1. ScRu2Ge [#123]: r²SCAN reflectivity (450 nm) 42 %, reflectivity (550 nm) 44 %, reflectivity (633 nm) 41 %, reflectivity (650 nm) 41 %
2. Ir2CuGa2 [#127]: r²SCAN reflectivity (450 nm) 46 %, reflectivity (550 nm) 59 %, reflectivity (633 nm) 57 %, reflectivity (650 nm) 57 %